DFT results

CaSi7N10 [Pc] by HSE06 -> calculated bandgap 5.1 eV
Mg2AsN3 [Cmc21] by HSE06 -> calculated bandgap 4.1 eV